First-principles data

| Formula | Functional | Result |
|---|---|---|
| Pm-3m SrMg(110) on Fd-3m MgAl2O4(110) | r2SCAN+rVV10 | minimum interfacial distance 2.03 Å; interfacial dipole energy -0.0399 eV |
| I4/mcm Nb5Si3(110)/Fm-3m BaTe(100), fit 2 | r2SCAN+rVV10 | minimum interfacial distance 2.85 Å; interfacial dipole energy 1.46 eV |
| Fm-3m HfN(100)/P6_3mc MgTe(10-10) | r2SCAN+rVV10 | minimum interfacial distance 2.18 Å; interfacial dipole energy -1.79 eV |
| Pmmn Cu3Al(021)/Fm-3m SrF2(111) | r2SCAN+rVV10 | minimum interfacial distance 1.83 Å; interfacial dipole energy 1.34 eV |
| Fm-3m Al(100)/Pm-3m KTaO3(100) | r2SCAN+rVV10 | minimum interfacial distance 1.80 Å; interfacial dipole energy 2.36 eV |
| Fm-3m ScSb(100)/Fm-3m LiI(100) | r2SCAN+rVV10 | minimum interfacial distance 2.87 Å; interfacial dipole energy 0.841 eV |
| P6_3/mmc Co(0001)/F-43m CuI(110) | r2SCAN+rVV10 | minimum interfacial distance 2.39 Å; interfacial dipole energy 0.917 eV |
| Fm-3m Pt(110)/Pbam PbZrO3(100) | r2SCAN+rVV10 | minimum interfacial distance 2.04 Å; interfacial dipole energy 0.904 eV |
| Fd-3m TiW(100) [bcc (100)]/P4_2/mnm MgTa2O6(100) | r2SCAN+rVV10 | minimum interfacial distance 1.90 Å; interfacial dipole energy -1.46 eV |
| Pm-3m Ti3InN(100) on I-42d MgGeP2(001) | r2SCAN+rVV10 | minimum interfacial distance 2.34 Å |
| P-3m1 SiTe2(0001)/F-43m ZnS(111)A | r2SCAN+rVV10 | minimum interfacial distance 3.02 Å; interfacial dipole energy -0.396 eV |
| P6_3/mmc Ta2GaC(0001)/Fm-3m CdF2(110) | r2SCAN+rVV10 | minimum interfacial distance 1.99 Å; interfacial dipole energy 1.31 eV |
| Pm-3m FeRh(100)/Fm-3m CaO(100) | r2SCAN+rVV10 | minimum interfacial distance 2.26 Å; interfacial dipole energy 1.94 eV |
| Fm-3m Pt(100)/Fm-3m NaCl(100), fit 2 | r2SCAN+rVV10 | minimum interfacial distance 2.55 Å; interfacial dipole energy 2.21 eV |
| I4/mmm TiAl3(112)/P6_3mc AlN(11-20) | r2SCAN+rVV10 | minimum interfacial distance 1.98 Å; interfacial dipole energy 0.735 eV |
| Fm-3m ScSb(100)/F-43m ZnS(100), fit 2 | r2SCAN+rVV10 | minimum interfacial distance 2.57 Å; interfacial dipole energy -0.347 eV |
| R3m NiS(11-20)/Fm-3m Na2Te(110) | r2SCAN+rVV10 | minimum interfacial distance 2.53 Å; interfacial dipole energy 1.44 eV |
| Cmcm NiB(110)/P2_1/c HfO2(111) | r2SCAN+rVV10 | minimum interfacial distance 1.88 Å; interfacial dipole energy 0.728 eV |
| P6_3/mmc V2AlC(10-10)/P4_2/mnm ZnF2(100) | r2SCAN+rVV10 | minimum interfacial distance 1.89 Å; interfacial dipole energy -1.02 eV |
| Pm-3m PrCd(110)/P6_3mc AlN(11-20) | r2SCAN+rVV10 | minimum interfacial distance 2.45 Å; interfacial dipole energy -0.351 eV |
| Fm-3m TiN(100)/R-3m CuGaO2(01-12) | r2SCAN+rVV10 | minimum interfacial distance 2.07 Å; interfacial dipole energy -0.974 eV |
| C2/m Ni3Sn4(100) on Pnnm InS(100) | r2SCAN+rVV10 | minimum interfacial distance 2.20 Å; interfacial dipole energy -1.28 eV |
| Fm-3m Co2MnSi(110)/Pnma CaZrO3(100) | r2SCAN+rVV10 | minimum interfacial distance 1.88 Å; interfacial dipole energy 1.12 eV |
| Fm-3m BaF2(111) on Pm-3m PbTiO3(110) | r2SCAN+rVV10 | minimum interfacial distance 2.02 Å; interfacial dipole energy -1.08 eV |
| P4/mmm Ba2Nb5O9(001)/P4mm BaTiO3(100) | r2SCAN+rVV10 | minimum interfacial distance 2.15 Å; interfacial dipole energy -1.95 eV |
| Fd-3m TiW(100) [bcc (100)] on P42/mnm MgF2(110), fit 4 | r2SCAN+rVV10 | minimum interfacial distance 2.03 Å; interfacial dipole energy 0.0104 eV |
| P6/mmm YSi2(10-11)/Pmc2_1 AlGaN2(010) [wurtzite (10-10)] | r2SCAN+rVV10 | minimum interfacial distance 2.34 Å; interfacial dipole energy -0.345 eV |
| P63/mmc Nb2AlC(0001) on I41/a CaZnF4(101) | r2SCAN+rVV10 | minimum interfacial distance 2.15 Å; interfacial dipole energy 1.01 eV |
| P6_3/mmc Mg(0001)/F-43m ZnS(110) | r2SCAN+rVV10 | minimum interfacial distance 2.48 Å; interfacial dipole energy -0.749 eV |
| P4/nmm HfSiS(001)/Fm-3m KH(100) | r2SCAN+rVV10 | minimum interfacial distance 3.40 Å; interfacial dipole energy 0.902 eV |
| Pm-3m LaZn(110)/Fm-3m SrO(100), fit 2 | r2SCAN+rVV10 | minimum interfacial distance 2.53 Å; interfacial dipole energy 2.67 eV |
| Pnma PdSi(011) on Fm-3m BaO(100) | r2SCAN+rVV10 | minimum interfacial distance 1.65 Å; interfacial dipole energy 3.24 eV |